DFT results

| crystal | case | method | remark | transition level above valence band of Si0.75Ge0.25 (+1/0) [eV] |
|---|---|---|---|---|
| Ge•(Si₂Ge) dangling bond near the relaxed Si0.75Ge0.25(001)/SiO2 boundary | in the Si0.75Ge0.25, 1.4 Å away from interface 1 | TASK | one site in one model; one charge is only metastable; the same calculation in HSE06 failed its lab check on Si and SiC | -0.13 |